| crystal | symmetry | case | functional | remark | substitution energy E_sub [eV] |
|---|---|---|---|---|---|
| ordered Sn₀.₅Ge₀.₅O | P4/nmm | oxygen-site fluorine (next to 4 Ge), 1 in 16 | SevenNet-0 (machine-learned potential) | doubtful: it includes the strain energy of another functional's geometry | -0.27 |
| MoSnSi | P3212 | In substituting for Sn, 1 in 9 | rev-vdW-DF2 | doubtful: it includes the strain energy of another functional's geometry | -0.27 |
| ordered AlP₀.₄As₀.₆ | Cm | arsenic-site tellurium (site 3 of 3), 1 in 9 | PET-MAD-S 1.6+D3(BJ) (machine-learned potential) | - | 0.47 |
| YScGaN₃ | P3m1 | nitrogen-site carbon (next to 3 Ga and 3 Y), under -3% of biaxial strain in the (0001) plane, 1 in 12 | DFT-PBE | - | 3.43 |
| Cd₃Hg₃S₂Se₄ | P3m1 | selenium-site bromine (site 2 of 4), 1 in 12 | MACE-MPA-0 (machine-learned potential) | - | -0.33 |
| Cd5ZnS3Se3 | P3m1 | Cl substituting for S (next to 4 Cd), 1 in 9 | DFT (LDA) | - | 0.55 |
| Na₃CaYSe₄ | P4̄3m | yttrium-site lead, 1 in 4 | PET-OMat-S+D3(BJ) (machine-learned potential) | - | 3.80 |
| GaAlO₃ | R3c | gallium-site indium, 1 in 8 | DFT-PBE | doubtful: it includes the strain energy of another functional's geometry | 1.14 |
| Zn2SeTe | P3m1 | P substituting for Se (site 2 of 3), 1 in 9 | PET-OMAD-S (machine-learned potential) | - | 1.35 |
| ThIrGa | P31m | iridium-site silver (next to 3 Ga and 6 Th), 1 in 9 | DFT-r2SCAN | - | 1.84 |
| TiSiC₂ | P3m1 | titanium-site niobium (site 3 of 3), 1 in 9 | DFT (LDA) | doubtful: it includes the strain energy of another functional's geometry | 0.60 |
| CuGaS₂ | R3̄m | gallium-site mercury, 1 in 7 | DFT-r2SCAN | - | 1.69 |